Simulation summary

Rh2ZnIn (P4/mmm, #123), +2% biaxial strain in the (110) plane / HISS / volume per atom 15.0 Å³/atom
Mg4Zn4S5Se3 (R3m, #160) / DFT (PBEsol) / E_form -1.02 eV atom⁻¹
Zr4Mo (C2/m, #12), on the lattice of Ta4Mo / r2SCAN+SOC / calculated Eg 0.00 eV
HfTiTe4 (P2/m, #10), at 6 GPa / optB88-vdW / lowest zone-center optical phonon frequency (negative if imaginary) 85.80 1/cm
LiLuSiCO6 (R3) / r2SCAN meta-GGA / highest Γ-point phonon frequency of the simulation cell 1386 1/cm
Au2AsPO8 (C2, #5) / r2SCAN+D3(BJ) / E_form -1.12 eV atom⁻¹
Sr2Ag2Al (Immm, #71) / rVV10 / density of states within about 0.2 eV of the Fermi energy 0.546 states/eV per atom
Rh3Pt3Au2Zn4 (I4/mmm, #139), -2.4% uniaxial strain along [001], other dimensions held / r2SCAN meta-GGA (remark: without LO-TO splitting) / ω_max(Γ) 253 1/cm
Sr2CaMgO4 (I-4m2, #119) / DFT (PBEsol) (remark: doubtful: the cell and its end members may not have kept one structure) / alloy formation enthalpy from the I41/amd parent compounds SrCaO2 and SrMgO2 23.71 meV per atom
B3N2P (I-4m2, #119) / PET-OMat-S (machine-learned potential) / bulk modulus 255 GPa
Ta2NbCN2 (Pm, #6), +4.5% shear strain between [100] and [010] / PET-OMat-S (machine-learned potential) / lowest zone-center optical phonon frequency (negative if imaginary) 141.9 1/cm
Cu2ZnSnSe3Te (Cm, #8), -2.4% biaxial strain in the (001) plane / HSEsol+SOC (remark: doubtful) / calculated Eg 0.36 eV
ZnInAsTe (R3m, #160) / HSE06 hybrid DFT / unit cell dimension a 7.503 Å / lattice constant b 4.332 Å / unit cell dimension c 7.519 Å / theoretical density 5.516 g/cm^3 / avg. NN distance rNN 2.554 Å / average distance d_avg from As to the 4 nearest atoms 2.589 Å
Sn3Ge2 (Imm2, #44), at 2 GPa / DFT (PBEsol) / calculated Eg 0.00 eV
Ge2SSe3 (Cm, #8) / RPA@r2SCAN (remark: doubtful: it includes the strain energy of another functional's geometry) / E_form -0.29 eV atom⁻¹
Ta2Ru3 (I4/mmm) / r2SCAN meta-GGA / E_form -0.30 eV atom⁻¹
Ti4Pt (R-3m, #166) / DFT-LDA / E_form -0.51 eV atom⁻¹
MnFeGa2 (P4/mmm, #123) / MS-PBEl / net spin moment 1.15 μB per atom
Tl2Ga2Se3Te (R3m, #160) / LDA+SOC / volume per atom 27.2 Å³/atom
Hf2PtS4Se2 (C2/m, #12) / r2SCAN+D3(BJ) / volume per atom 22.3 Å³/atom
Rb5NaH6 (P-62m) / SevenNet-l3i5 (machine-learned potential) / bulk modulus 19 GPa
Ag2CdGeS2Se2 (Fmm2) / DFT (PBEsol) / E_form -0.30 eV atom⁻¹
Zr2PdPt3Al2 (P3m1, #156) / OFR2 / volume per atom 16.9 Å³/atom
BaBi2Te4 (R-3m, #166) / HSE12 / calculated smallest direct gap 1.163 eV
K2HgSiS2Se2 (C2, #5) / DFT (PBEsol) / transverse elastic wave velocity in the polycrystal 1.811 km/s / Debye temperature derived from elastic moduli 205.2 K
Li5In4 (P-3m1, #164) / r2SCAN meta-GGA / volume per atom 19.3 Å³/atom
Cs3NaSe (Pm-3m) / B3PW91 / calculated smallest direct gap 1.391 eV
CrN (P-6m2, #187) / r2SCAN meta-GGA / Debye temperature derived from elastic moduli 993.9 K
YNbGe (P4/nmm) / PBEsol+DMFT / largest paramagnetic-state d-shell local moment at long times 0.082 Bohr magnetons / highest instantaneous on-site magnetic moment of the d electrons 1.730 Bohr magnetons / quasiparticle mass enhancement 1/Z 1.037
CoPt5Ni2 (I4/mmm, #139) / r2SCAN meta-GGA / volume per atom 13.9 Å³/atom
TlCu2NbS4 (Ama2, #40) / DFT-LDA (remark: doubtful: it includes the strain energy of another functional's geometry) / E_form -0.63 eV atom⁻¹
Hf2CuNi3Al2 (P-4m2, #115) / DFT (PBEsol) / volume per atom 13.8 Å³/atom